First-principles data

GaAl₃P₂As₂ in Pmm2 by GGA-PBE => lowest optical-branch frequency at the BZ center (negative for an imaginary mode) 76.87 1/cm, orientationally averaged electronic relative permittivity ε_r,∞ 9.538, directionally averaged long-wavelength refractive index 3.088
Ga₂AlBAs₄ in P3m1 by PET-OMAD-S (machine-learned potential) (remark: without LO-TO splitting) => highest phonon wavenumber at q = 0 (without LO–TO splitting) 595 1/cm